Calculated properties

crystal; space group; functional; remark; bulk modulus [GPa]
HfPtS₂Se₂; Cm; PET-MAD-S 1.6+D3(BJ) (machine-learned potential); doubtful: the cells may differ in a second way, such as a distortion that only some of them made, so their differences needn't come from the stated change; 38
Nb2TaMo; Fm-3m; HSE06; -; 211
MgLaAgIn; F4̄3m; LDA; -; 66
HfAgIn; P6₃/mmc; MACE-MPA-0 (machine-learned potential); -; 103
NbTi₃Si₂Ge₂; Pmmm; MACE-MPA-0 (machine-learned potential); -; 135
InAl₄P₅; R3m; PET-OMat-S (machine-learned potential); -; 77
SrPtAl; P-62m; PET-OMAD-S (machine-learned potential); -; 77
Rb₂VCl₃F; Immm; PBEsol; not the ground state; 30
AuIrS₂; R3̄m; PET-OMat-S (machine-learned potential); -; 113
SrMg2P2O8; R-3; SevenNet-0 (machine-learned potential); -; 66
WAg₂Cu; I4/mmm; PET-OMat-S (machine-learned potential); -; 146
NbW₃Ti₂C₃; P3m1; PET-MAD-S 1.6 (machine-learned potential); -; 234